With HSE06 + SOC, we obtain for n-type carriers in B20 AlPt a Seebeck coefficient α for a doping density of 1e+18/cm³ at 600 K of 30 uV/K, a Seebeck coefficient α for a doping density of 1e+19/cm³ at 600 K of 30 uV/K, a Seebeck coefficient α for a doping density of 1e+20/cm³ at 600 K of 28 uV/K and a Seebeck coefficient α for a doping density of 1e+21/cm³ at 600 K of 3 uV/K.
With HSE06 + SOC, we obtain for holes in K4PdP2S8 (P-1) a Seebeck coefficient α for a doping density of 1e+18/cm³ at 600 K of 750 uV/K, a Seebeck coefficient α for a doping density of 1e+19/cm³ at 600 K of 551 uV/K, a Seebeck coefficient α for a doping density of 1e+20/cm³ at 600 K of 354 uV/K and a Seebeck coefficient α for a doping density of 1e+21/cm³ at 600 K of 162 uV/K.
With r2SCAN + SOC, we obtain for n-type carriers in TiZrPb$_{2}$O$_{6}$ (P4mm) a Seebeck coefficient α for a doping density of 1e+18/cm³ at 600 K of -597 uV/K, a Seebeck coefficient α for a doping density of 1e+19/cm³ at 600 K of -404 uV/K, a Seebeck coefficient α for a doping density of 1e+20/cm³ at 600 K of -243 uV/K and a Seebeck coefficient α for a doping density of 1e+21/cm³ at 600 K of -107 uV/K.
Calculations on n-type carriers in spinel MgY$_{2}$S$_{4}$ (Fd$\bar{3}$m) with r2SCAN + SOC yield a Seebeck coefficient α for a doping density of 1e+18/cm³ at 600 K of -488 uV/K, a Seebeck coefficient α for a doping density of 1e+19/cm³ at 600 K of -293 uV/K and a Seebeck coefficient α for a doping density of 1e+20/cm³ at 600 K of -124 uV/K.
With r2SCAN + SOC, we obtain for holes in Al$_{3}$CuSe$_{5}$ (P1) a Seebeck coefficient α for a doping density of 1e+18/cm³ at 600 K of 752 uV/K, a Seebeck coefficient α for a doping density of 1e+19/cm³ at 600 K of 554 uV/K, a Seebeck coefficient α for a doping density of 1e+20/cm³ at 600 K of 358 uV/K and a Seebeck coefficient α for a doping density of 1e+21/cm³ at 600 K of 175 uV/K.
Calculations on n-type carriers in Cu$_{2}$CsCl$_{3}$ (Cmcm) with r2SCAN + SOC yield a Seebeck coefficient α for a doping density of 1e+18/cm³ at 600 K of -471 uV/K, a Seebeck coefficient α for a doping density of 1e+19/cm³ at 600 K of -276 uV/K and a Seebeck coefficient α for a doping density of 1e+20/cm³ at 600 K of -109 uV/K.
With r2SCAN + SOC, we obtain for holes in CuCaSF (P4/nmm) a Seebeck coefficient α for a doping density of 1e+18/cm³ at 600 K of 735 uV/K, a Seebeck coefficient α for a doping density of 1e+19/cm³ at 600 K of 536 uV/K, a Seebeck coefficient α for a doping density of 1e+20/cm³ at 600 K of 338 uV/K and a Seebeck coefficient α for a doping density of 1e+21/cm³ at 600 K of 143 uV/K.
Calculations on n-type carriers in Bi$_{4}$Pd$_{4}$Zr$_{3}$ (I$\bar{4}$2m) with HSE06 + SOC yield a Seebeck coefficient α for a doping density of 1e+18/cm³ at 600 K of -427 uV/K, a Seebeck coefficient α for a doping density of 1e+19/cm³ at 600 K of -284 uV/K, a Seebeck coefficient α for a doping density of 1e+20/cm³ at 600 K of -159 uV/K and a Seebeck coefficient α for a doping density of 1e+21/cm³ at 600 K of -91 uV/K.